First-principles data

Task: estimate the r2SCAN, of the electrons alone, at long wavelengths result for Pr₂Ti₂O₅S₂ [I4/mmm].
Answer: refractive index n 2.490 and optical anisotropy Δn 0.015

Q: What does r2SCAN, of the electrons alone, at long wavelengths give for LiLu(CN₂)₂ [C2/m]?
A: The refractive index n is 1.922 and the optical anisotropy Δn is 0.633.

Q: What does r2SCAN, of the electrons alone, at long wavelengths give for NaDyTi₂O₆ [Pmn2₁]?
A: The refractive index n is 2.345 and the optical anisotropy Δn is 0.107.

Q: What does r2SCAN, of the electrons alone, at long wavelengths give for CsLiZrS3 [Cmcm]?
A: The refractive index n is 2.366 and the optical anisotropy Δn is 0.522.

Q: What does r2SCAN, of the electrons alone, at long wavelengths give for Ag3Ir(CN)6 [Im-3m]?
A: The refractive index n is 1.433 and the optical anisotropy Δn is 0.000.

Task: estimate the r2SCAN, of the electrons alone, at long wavelengths result for Bi₂Hg₃Se₂Cl₈ [C2/m].
Answer: refractive index n 2.177 and optical anisotropy Δn 0.194

Q: What does r2SCAN, of the electrons alone, at long wavelengths give for BaNdO(BO₃) [R32]?
A: The refractive index n is 1.868 and the optical anisotropy Δn is 0.033.

Q: What does r2SCAN, of the electrons alone give for LiAgF₄ [I4/mcm]?
A: The refractive index n is 1.767 and the optical anisotropy Δn is 0.156.

Q: What does r2SCAN, of the electrons alone, at long wavelengths give for SrSiN2 [P21/c]?
A: The refractive index n is 2.105 and the optical anisotropy Δn is 0.050.

Task: estimate the r2SCAN, of the electrons alone result for LiAgSn₂Te₃ [R3m].
Answer: refractive index n 4.540 and optical anisotropy Δn 0.681

Q: What does r2SCAN, of the electrons alone, at long wavelengths give for Cd(NO₃)Br [Pna2₁]?
A: The refractive index n is 1.758 and the optical anisotropy Δn is 0.063.

Task: estimate the r2SCAN, of the electrons alone, at long wavelengths result for NaTl₂GaF₆ [Fm3̄m].
Answer: refractive index n 1.700 and optical anisotropy Δn 0.000

Q: What does r2SCAN, of the electrons alone give for half-Heusler HfIrSb?
A: The refractive index n is 3.782 and the optical anisotropy Δn is 0.000.

Q: What does r2SCAN, of the electrons alone, at long wavelengths give for Li₂SiN₂ [I4̄2d]?
A: The refractive index n is 1.994 and the optical anisotropy Δn is 0.040.

Q: What does r2SCAN, of the electrons alone, at long wavelengths give for CsAgCl2 [R-3m]?
A: The refractive index n is 1.778 and the optical anisotropy Δn is 0.047.

Q: What does r2SCAN, of the electrons alone, at long wavelengths give for Cs3AsO4 [I-42m]?
A: The refractive index n is 1.648 and the optical anisotropy Δn is 0.004.